Computed values

crystal; symmetry; theory; remark; result
stannite Ag2CdGeSe4; I-42m; DFT (PBEsol); -; largest normal-mode wavenumber at the simulation cell's Brillouin-zone center 260.8 cm⁻¹
WMnO4; Cmmm; PET-OMat-S (machine-learned potential); doubtful: it relaxed to a cell whose proportions differ from the given one's by over 8%; largest normal-mode wavenumber at the simulation cell's Brillouin-zone center 780.7 cm⁻¹
Co-Sn compound CoSn; Cmcm; CHGNet 0.3.0 (machine-learned potential); doubtful: it relaxed to a cell whose proportions differ from the given one's by over 8%; largest normal-mode wavenumber at the simulation cell's Brillouin-zone center 163.5 cm⁻¹
Ga2TeSe2; Cm; PET-OMAD-S+D3(BJ) (machine-learned potential); -; largest normal-mode wavenumber at the simulation cell's Brillouin-zone center 287.9 cm⁻¹
ZnSnSSe; P2/m; DFT (LDA); -; largest normal-mode wavenumber at the simulation cell's Brillouin-zone center 215.2 cm⁻¹
Cd2HgSeS2; Imm2; DFT (PBEsol); doubtful: it relaxed to a cell whose proportions differ from the given one's by over 8%; largest normal-mode wavenumber at the simulation cell's Brillouin-zone center 277.8 cm⁻¹
W2Al2S5O3; Imm2; DFT (PBEsol); -; largest normal-mode wavenumber at the simulation cell's Brillouin-zone center 715.5 cm⁻¹
Cd2MnI5Cl; Cm; r2SCAN+rVV10; -; "largest normal-mode wavenumber at the simulation cell's Brillouin-zone center 198.8 cm⁻¹; largest atomic spin magnetic moment 4.523 μB; formation energy referenced to the P-31m phases of Cd2MnI6 and Cd2MnCl6 11.69 meV/atom"